{"formula": "4H-SiC", "sg": "P63mc", "case": "Te on Si's site next to a vacancy of Si, in the lowest form on its migration path", "xc": "PBEsol", "remark": "not checked against measurements", "lowest principal elastic dipole moment at charge -2 and E_F = E_v (positive sign: defect expands the lattice) [eV]": -7.7, "intermediate principal value of the elastic dipole tensor (positive = expansive) for charge state -2, Fermi level at the VBM [eV]": 6.3, "P_1 in the -2 charge state for E_F = E_v (elastic dipole principal values ordered P_1 ≥ P_2 ≥ P_3, positive for dilatation of the crystal) [eV]": 16.8}
{"formula": "ferroelectric orthorhombic HfO2", "case": "F-N pair (F_O–N_O), lowest-energy configuration for each charge state", "xc": "DD-r2SCAN", "remark": "the supercell may bias an open shell's anisotropy; not checked against measurements", "lowest principal elastic dipole moment at charge +1 and E_F = E_v (positive sign: defect expands the lattice) [eV]": 0.3, "intermediate principal value of the elastic dipole tensor (positive = expansive) for charge state +1, Fermi level at the VBM [eV]": 3.6, "P_1 in the +1 charge state for E_F = E_v (elastic dipole principal values ordered P_1 ≥ P_2 ≥ P_3, positive for dilatation of the crystal) [eV]": 6.4}